{"formula": "(101) surface of α-cristobalite SiO₂ with 4.9 Q³ silanols/nm²", "case": "band of the Si-O stretch of O bonded to Ru and Si (one mode per cell) at the reacting site after the step O-Ru(C5H5)(CO)2* + H2O → O-Ru(OH)(CO)2* + CpH (earlier: RuCpEt(CO)2 binds at O-H and loses Et as C2H6), 1.6 nm² cell", "xc": "PBEsol", "remark": "the product may have lower forms", "average bond length for the stretching mode [angstrom]": 1.612}